{"compound": "KIrSe2", "space_group": "#166", "method": "DFT-PBE", "calculated density [g/cc]": 6.89, "decomposition energy (negative if stable) [meV/atom]": -19, "cohesive energy (E_coh) [eV/atom]": 3.98}
{"compound": "Rb3IrO4", "space_group": "#139", "method": "DFT-PBE", "calculated density [g/cc]": 5.08, "cohesive energy (E_coh) [eV/atom]": 3.99}
{"compound": "ZrO2", "space_group": "#194", "method": "DFT-PBE", "calculated density [g/cc]": 6.35, "decomposition energy (negative if stable) [meV/atom]": 566, "cohesive energy (E_coh) [eV/atom]": 7.00, "lab value": "ZrO2 (monoclinic, P21/c): cohesive energy 7.63 eV per atom (atomization enthalpy at 298 K, thermochemical cycle); ZrO2 (phase not stated): density 5.8 g/cm³ (fused material)"}
{"compound": "NaTl2BiF6", "space_group": "#15", "method": "r2SCAN+rVV10", "calculated density [g/cc]": 7.34, "cohesive energy (E_coh) [eV/atom]": 3.78}